Computed values

Calculations on Sc_Ca (15-fold site) in Ca3Cu8Ga3 [P-1] (1 in 6) with HISS yield a density of states N(E) averaged over approximately EF ± 0.4 eV of 0.321 states/eV per atom.